Calculated properties

ferroelectric o-phase (Pca21) Hf₀.₅Zr₀.₅O₂ (001) layer between two grounded Mo (110) contacts, 8 cation planes thick, ordered alloy, bcc Mo strained to fit the film, abrupt single-domain model, polarization counted from cubic fluorite, with Al in place of the metal of the electrode's first plane at its top interface, polarized toward the top interface, planes counted from the interface that the polarization points away from by r²SCAN+rVV10 (remark: not checked against measurements) => out-of-plane polar cation–anion displacement δz in cation plane 2 0.23 Å, out-of-plane polar cation–anion displacement δz in cation plane 3 0.25 Å, out-of-plane polar cation–anion displacement δz in cation plane 4 0.25 Å, out-of-plane polar cation–anion displacement δz in cation plane 5 0.25 Å, out-of-plane polar cation–anion displacement δz in cation plane 6 0.24 Å, out-of-plane polar cation–anion displacement δz in cation plane 7 0.24 Å